When Nd3AsSe2 in Immm is calculated with Meep, on r²SCAN+rVV10, the photomask dense-line image contrast is 96.5 % and the best focus (BF) difference between two pitches on the photomask is 5.5 nm.